Compound & Symmetry & Functional & Bulk modulus [GPa] \\
\hline
Pb3Y2Si3O12 & P63/m, no. 176 & r²SCAN & 80 \\
W3MoReC5 & Pm & r²SCAN & 405 \\
Mg30ZnCrO32 & P4/mmm, no. 123 & r²SCAN+U & 167 \\
YAu & Cmcm & r²SCAN & 90 \\